Compound	Space group	System	Functional	Remark	Volume of migration, defined as +∂Em/∂p [Å3]	Lowest slope of migration energy vs. tensile biaxial strain in the (001) plane among hop orientations [meV/%]	Strain derivative of the migration barrier for biaxial strain in the (001) plane (tensile positive), maximum over orientations [meV/%]	Smallest signed change in migration barrier per unit tensile strain over all orientations, uniaxial stress along [110] [meV/%]	(∂Em/∂ε)_max over orientations, uniaxial stress along [110], tension positive [meV/%]
zinc-blende GaP	F-43m	Cl migration by the interstitial mechanism, path: the lowest for long-range travel, charge -1	DFT (r2SCAN)	a rival form or path lies close; not checked against measurements	1.3	-16	6	-69	53